Simulation summary

formula  space group  functional  result
La₃As₂P  P3̄m1  HSEsol  elastic tensor component C33 122.8 GPa; elastic tensor component C44 62.78 GPa; isotropic Poisson ratio (VRH) 0.238; longitudinal acoustic velocity (polycrystalline average) 4.901 km s⁻¹; polycrystalline shear wave velocity 2.874 km s⁻¹; Debye temperature ΘD from the average sound velocity 311.7 K
CaNiC  P4₂/mmc  HSE12s  elastic tensor component C33 135.3 GPa; elastic tensor component C44 32.92 GPa; isotropic Poisson ratio (VRH) 0.292; longitudinal acoustic velocity (polycrystalline average) 6.556 km s⁻¹; polycrystalline shear wave velocity 3.553 km s⁻¹; Debye temperature ΘD from the average sound velocity 471.5 K
Sc2CuGa3  P3m1  PBEsol  elastic tensor component C33 147.8 GPa; elastic tensor component C44 80.27 GPa; isotropic Poisson ratio (VRH) 0.212; longitudinal acoustic velocity (polycrystalline average) 5.586 km s⁻¹; polycrystalline shear wave velocity 3.377 km s⁻¹; Debye temperature ΘD from the average sound velocity 434.2 K
La₂Ni₂AlSi  P4mm  PBEsol  elastic tensor component C33 77.85 GPa; elastic tensor component C44 12.32 GPa; isotropic Poisson ratio (VRH) 0.334; longitudinal acoustic velocity (polycrystalline average) 3.924 km s⁻¹; polycrystalline shear wave velocity 1.960 km s⁻¹; Debye temperature ΘD from the average sound velocity 240.7 K
In₂GaN₃  P3̄m1  PBEsol  elastic tensor component C33 387.9 GPa; elastic tensor component C44 102.6 GPa; isotropic Poisson ratio (VRH) 0.287; longitudinal acoustic velocity (polycrystalline average) 6.227 km s⁻¹; polycrystalline shear wave velocity 3.401 km s⁻¹; Debye temperature ΘD from the average sound velocity 500.1 K
RbSnSb  R3m  PBEsol  elastic tensor component C33 39.54 GPa; elastic tensor component C44 13.70 GPa; isotropic Poisson ratio (VRH) 0.247; longitudinal acoustic velocity (polycrystalline average) 2.969 km s⁻¹; polycrystalline shear wave velocity 1.720 km s⁻¹; Debye temperature ΘD from the average sound velocity 169.0 K
Hf₄CN  I4̄m2  PBEsol  elastic tensor component C33 284.6 GPa; elastic tensor component C44 108.9 GPa; orientationally averaged unscreened plasma frequency 3.871 eV; intraband plasma frequency ωp (E ∥ ab) 3.668 eV; bare c-axis plasma frequency ωp,c 4.246 eV; orientation-averaged ρλ product 16.55 10⁻¹⁶ Ω m²
ScCoFeGe₂  I4̄m2  HSE06  elastic tensor component C33 264.5 GPa; elastic tensor component C44 62.09 GPa; isotropic Poisson ratio (VRH) 0.288; longitudinal acoustic velocity (polycrystalline average) 6.039 km s⁻¹; polycrystalline shear wave velocity 3.298 km s⁻¹; Debye temperature ΘD from the average sound velocity 448.3 K
Nb2Ru  P-3m1  HISS  elastic tensor component C33 369.8 GPa; elastic tensor component C44 143.4 GPa; isotropic Poisson ratio (VRH) 0.302; longitudinal acoustic velocity (polycrystalline average) 6.371 km s⁻¹; polycrystalline shear wave velocity 3.390 km s⁻¹; Debye temperature ΘD from the average sound velocity 447.0 K
BaSr₂GaO  P4/mmm  PBEsol  elastic tensor component C33 77.85 GPa; elastic tensor component C44 26.22 GPa; orientationally averaged unscreened plasma frequency 2.918 eV; intraband plasma frequency ωp (E ∥ ab) 3.090 eV; bare c-axis plasma frequency ωp,c 2.541 eV; orientation-averaged ρλ product 20.70 10⁻¹⁶ Ω m²
Mg3ZnSn2O8  R-3m  PBEsol  elastic tensor component C33 272.6 GPa; elastic tensor component C44 52.49 GPa; isotropic Poisson ratio (VRH) 0.324; longitudinal acoustic velocity (polycrystalline average) 6.695 km s⁻¹; polycrystalline shear wave velocity 3.417 km s⁻¹; Debye temperature ΘD from the average sound velocity 507.1 K
TiRu₄Al₃  I4/mmm  HSEsol  elastic tensor component C33 430.4 GPa; elastic tensor component C44 113.2 GPa; isotropic Poisson ratio (VRH) 0.281; longitudinal acoustic velocity (polycrystalline average) 6.954 km s⁻¹; polycrystalline shear wave velocity 3.836 km s⁻¹; Debye temperature ΘD from the average sound velocity 539.2 K